DFT results

r2SCAN+rVV10 predicts that C$_2$H$_6$ on the bare ruthenium (0001) surface (coverage 0.99 × 10¹⁴ cm⁻², molecular state) has a shortest bond from adsorbate H to surface Ru of 2.21 angstrom, a largest C-H bond length change upon adsorption of 0.022 angstrom and a largest change in carbon-carbon bond length on adsorption of -0.008 angstrom.